Simulation summary

With DD-RSH-CAM with spin-orbit coupling, we obtain for Cd2MgO3 (Cmc21) a calculated excess of the smallest direct bandgap over the fundamental bandgap at the DD-RSH-CAM level of 0.00 eV.

Calculations on Bi4MgO9 (P2/c) with DD-RSH-CAM with spin-orbit coupling yield a calculated excess of the smallest direct bandgap over the fundamental bandgap at the DD-RSH-CAM level of 0.17 eV.

With DD-RSH-CAM with spin-orbit coupling, we obtain for In2GeTe6 (C2/c) a calculated excess of the smallest direct bandgap over the fundamental bandgap at the DD-RSH-CAM level of 0.06 eV.

With DD-RSH-CAM with spin-orbit coupling, we obtain for HgTe4Zn3 (Pmn21) a calculated excess of the smallest direct bandgap over the fundamental bandgap at the DD-RSH-CAM level of 0.00 eV.